First-principles data

Lu1 O6 Sb3 [Pc, monoclinic] (wavelength: 193) was studied in HSE06 with independent particles, at long wavelengths, where its long-wave refractive index by independent particles on HSE06's bands equals 2.19 and its long-wave birefringence by independent particles on HSE06's bands equals 0.113.

Within HSE06 with independent particles, at long wavelengths, Ga4 S4 Si1 [I-4, tetragonal] (wavelength: 248) is found to have a long-wave refractive index by independent particles on HSE06's bands of 2.51 and a long-wave birefringence by independent particles on HSE06's bands of 0.019.

Ga1 Ir1 Pt1 S2 Sn1 [P21, monoclinic] (wavelength: 248) was studied in HSE06 with independent particles, at long wavelengths, where its long-wave refractive index by independent particles on HSE06's bands equals 3.70 and its long-wave birefringence by independent particles on HSE06's bands equals 0.174.